crystal; system; theory; remark; peak cross-section of the O K-edge absorption (1st of 3 peaks) [Mb]; peak cross-section of the O K-edge absorption (2nd of 3 peaks) [Mb]; peak cross-section of the O K-edge absorption (3rd of 3 peaks) [Mb]
amorphous InGaZnO4 cooled from the melt at 3 K/ps; O atom (neighbours Ga at 1.85 Å (which has 5 O), Zn at 2.08 Å (4 O), In at 2.16 Å (6 O), In at 2.19 Å (6 O)), defect-free, quenched sample 4, 1 eV broadening, energy scale calibrated to ZnO's measured peak; LAK with a full core hole on r2SCAN geometries; "not checked against measurements; a learned potential made the glass"; 1.28; 0.74; 0.41